Simulation summary

According to PBEsol on rescaled r2SCAN geometries, an unsupported (101) film with a thickness of 1.27 nm, made of tetragonal Os$_2$Al$_3$ in I4/mmm (21 atomic layers, both faces Al-terminated and cut 0.59 Å above the next Al layer) (remark: this method missed its lab check on elements' work functions) has a WF of 3.98 eV.
At the r2SCAN on r2SCAN+rVV10 geometries level, a C atom (bonded to 3 H and Si) of intact adsorbed SiMeCl3 on OH-terminated amorphous HfO$_2$ (6.7 OH nm⁻²) (coverage 0.84 per nm²) (remark: one small patch, and a learned potential made the glass; at best metastable, as a reacted form is lower; a bond of the surface opens) shows a C Bader charge (ground state) of -0.72 e, a Bader charge of C with the core hole (hole charge included) of -1.42 e and a gain in QTAIM electron population of the adsorbate due to the core hole (exaggerates the charge transfer) of 0.12.
At the r2SCAN on PBEsol geometries level, amorphous Ru65Zr35 (melt-quenched) (remark: a learned potential made the glass) shows an approximate Ru share of the PDOS at E$_F$ of 83 % and an approximate Zr share of the PDOS at E$_F$ of 17 %.
At the rev-vdW-DF2 with HSE06 band edges level, nickel replacing zinc in tetragonal MgZnSe$_2$ in P-4m2 (an ordered alloy, with the pure elements as reservoirs) (remark: not checked against measurements) shows a defect formation energy E^f for a mid-gap Fermi level of 1.89 eV and a favored charge state for the Fermi level at the gap center of 0.00 e.
According to r2SCAN with a full core hole, a hydroxyl's O at interstitial H (charge +1) in a-In–Ga–Zn–O with cation ratio In:Ga:Zn = 5:1:6 (remark: such values missed their lab check; a learned potential made the glass; some sites aren't minima in HSE06; some sites include a lasting rearrangement of the glass) has an O K-edge XAS onset shift vs. the same atom without the defect (mean of the 11 sites with 2 In and 1 Zn nearest neighbors) of 1.86 eV, a mean change in the O K-edge absorption threshold of each atom on introducing the defect, over the 7 O atoms bonded to 3 In of 2.00 eV, an O K-edge XAS onset shift vs. the same atom without the defect (mean of the 8 sites with 1 In and 2 Zn nearest neighbors) of 1.85 eV, a mean O K-edge XAS centroid shift over 30 sites, relative to the same atom in the defect-free structure of 0.94 eV, a shift in the centre of gravity of the O K-edge absorption with respect to the same atom in the absence of the defect, minimum across 30 sites of 0.62 eV and a shift in the centre of gravity of the O K-edge absorption with respect to the same atom in the absence of the defect, maximum across 30 sites of 1.57 eV.
According to LAK on r2SCAN geometries, an O atom (bonded to 3 Ga; 3.23 Å from the defect) at an O vacancy with one H 3.0 Å away (charge -1; as H on metal; the missing O was bonded to 3 Ga; the metals nearest to the vacant site are Ga at 1.0 Å, Ga at 1.8 Å, Ga at 2.5 Å, Ga at 3.0 Å and Ga at 3.2 Å) in amorphous Ga$_2$O$_3$ (a-Ga$_2$O$_3$) (remark: such values missed their lab check; a learned potential made the glass; metals trap two of the electrons; includes a lasting rearrangement of the glass; the sign means little, as η is near 1) has a ¹⁷O quadrupole coupling C_Q (eQV_zz/h) of 4.06 MHz.
At the PBEsol on HSE06 geometries level, selenium replacing nitrogen in β-silicon nitride (charge -2, spin 1/2, on the N site with 3 Si at a mean 1.74 Å, about C1 symmetry, nucleus: Si with 4 N at 1.71 to 1.74 Å, 3.02 Å from the atom with the most spin) (remark: this charge is never the stable one) shows a spin density integrated over the atom's Voronoi cell of 0.018 electrons.
At the LDA on r2SCAN+rVV10 geometries level, Si-doped 180° (010) domain wall (Si on the Hf site) in the polar orthorhombic Pca2_1 phase of HfO$_2$ (with the tetragonal pattern reversed and the polar layers in register, which is locally Pbca, at -2% biaxial strain across the polar axis, charge 0, defect at (0, 0, 0) of the non-polar parent's cell, one defect per 52 Å² of wall, wall moving with oxygen crossing the cation plane) (remark: not checked against measurements) shows a DW migration barrier, defect-free, same wall area of 0.775 eV.
According to r²SCAN, an N dangling bond (backed by two Ga and one Al) with added H near the interface of Si3N4 on the polar faces of Al0.25Ga0.75N (1.0 Å into the Al0.25Ga0.75N from interface 2, the N face, (000-1), of Al0.25Ga0.75N against Si3N4) (remark: one site in one model; a nearby site is lower; a lower state of another sort isn't counted; a lower structure may be missing; a form with H as a separate proton is probably lower; not checked against measurements) has an energy gained by binding H, relative to interstitial H 5.8 Å into Al$_{0.25}$Ga$_{0.75}$N, for E$_F$ at the Al$_{0.25}$Ga$_{0.75}$N valence-band edge of 0.66 eV.
At the rev-vdW-DF2 level, a 6-layer stack of WS2 in AbA BcB AbA CaC AbA BcB stacking (sites lettered from the bottom, anions in capitals) (remark: not checked against measurements) shows a VBM energy with the top-side vacuum level set to zero of -5.401 eV and an E$_{CBM}$ w.r.t. the vacuum above the top surface of -4.354 eV.
According to rev-vdW-DF2, gaseous B3N3Cl6 (SMILES ClB1N(Cl)B(Cl)N(Cl)B(Cl)N1Cl) (from the crystal with space group R3, 1 formula unit per primitive cell) has a net dipole moment of 0.00 D, a smallest harmonic vibrational wavenumber ν̃_min of 46 cm^-1, an average B-Cl bond distance of 1.745 Å and an average B-N bond distance of 1.443 Å.
According to r2SCAN+rVV10, the etch step (*Ge)(*Si)(*SiCl)SiCl + Cl(g) → (*Si)(*SiCl)SiCl2 + *Ge• (Cl• breaking the Si-Ge back bond, from the Si side; Ge in place of one of the site's Si neighbours) on Si(100)-(2×1), with one Cl on each dimer atom (1.18 nm² cell) (remark: without the halogen atom's spin-orbit coupling) has a ΔZPE of adsorption before reaction of 0.01 eV.